Calculated properties

1. amorphous HfO2 with 6.7 OH per nm², reaction O-[C2H6ClSi]* + Hf(NMe2)4 → O-Hf(NMe2)3* + [C2H6ClSi]NMe2 (Hf(NMe2)4 = tetrakis(dimethylamido)hafnium) at a full inhibitor layer of dichlorodimethylsilane (bound by SiMe2Cl2 + H* → SiC2H6Cl* + HCl; 3.3 per nm²), less one molecule per cell,, 1.19 nm² cell, gas at 10 Pa: transition-state theory on rev-vdW-DF2//r2SCAN+rVV10 (remark: not checked against measurements; an unconfirmed saddle; one patch of a glass that a learned potential made; with estimated vibrations) log10 of the rate constant of the reaction from the adsorbed state in s⁻¹ (250 °C) -8.1
2. clean Ru(0001), reaction MoCl5 → MoCl4* + Cl* at a full inhibitor layer of acetylacetone (enol) (bound by Hacac → C5H7O2* + ½ H2; 2.5 per nm²), supercell area 1.57 nm², p_gas = 10 Pa: transition-state theory on r2SCAN+rVV10 (remark: not checked against measurements; from a constrained structure, not a true saddle; the adsorbed precursor is ionized, so this holds only at about one per cell; the inhibitors move aside, over an unknown barrier; the rate leaves out the wait in a deeper state, so may be far too fast; the top may be a constrained point on the way into the layer; with estimated vibrations) Arrhenius activation energy of the reaction from the adsorbed state (400 °C) 0.54 eV, log10 of the prefactor of the reaction from the adsorbed state in s⁻¹ (400 °C) 11.8
3. bare TiN(100) surface, H2 adsorbed on a full inhibitor layer of methanethiol (bound by MeSH → CH3S* + ½ H2; 6.2 per nm²), 1.78 nm² surface unit cell: rev-vdW-DF2//r2SCAN+rVV10 (remark: r2SCAN+rVV10 missed its lab check on layers' densities and losses) molecular adsorption energy (negative if bound) -0.07 eV
4. methylated amorphous SiO2 (a model of SiOCH), with 2.8 Si-CH3 and 1.4 OH per nm², carrying the product of Mo(CO)6 → Mo(CO)5* + CO, reaction Mo(CO)5* + H2 → Mo(CO)5(H2) (which leaves the surface), supercell area 1.45 nm², p_gas = 10 Pa: transition-state theory on rev-vdW-DF2//r2SCAN+rVV10 (remark: not checked against measurements; one patch of a glass that a learned potential made; the slab may have a lower form) log10 of the net rate per site in s⁻¹, ignoring competing reactions (150 °C) -0.9, log10 of the net rate per site in s⁻¹, ignoring competing reactions (250 °C) 0.1, log10 of the net rate per site in s⁻¹, ignoring competing reactions (350 °C) 0.7, log10 of the net rate per site in s⁻¹, ignoring competing reactions (450 °C) 1.2
5. 0.50 ML O/W(110) in the (2×1) phase (3-fold hollow sites), reaction Ru(EtCp)2 → C14H17Ru* + H* (by C-H scission, on the surface's metal atoms; Ru(EtCp)2 = bis(ethylcyclopentadienyl)ruthenium), 1.13 nm² surface unit cell: r2SCAN+rVV10 C-H distance at the transition state (a bond that the reaction breaks) 1.47 Å, lower bound on the transition state's imaginary frequency 1094 cm-1, zero-point correction to the transition-state energy (relative to the separated reactants) -0.16 eV